DFT-PBE predicts that CoMnB8 in No. 10 (biaxially strained by +1.5% in the (001) plane) has a cell length a of 4.681 Å, a unit-cell edge length b of 2.993 Å, a c-axis lattice parameter of 5.285 Å, a density ρ of 4.493 g/cm^3, an average distance from each atom to its closest neighbor of 1.779 Å and a shortest Mn nearest-neighbour distance of 2.017 Å.